We ran SCAN0 on AlGa2In2Sb5 (space group C2221) (biaxially strained by +0.5% in the (001) plane) and found that its calculated band gap is 1.2 eV. When NbMg2O3 (space group P-3m1) is calculated with rSCAN, the volume is 10 Å³/atom. When InAu2LaO4 (space group C2/m) is calculated with GGA-PBEsol, the energy of formation is -1.6 eV/atom. When ordered GaSe0.75S0.25 (space group P63mc) is calculated with MACE-MPA-0+D3(BJ) (machine-learned potential), the volume is 24 Å³/atom.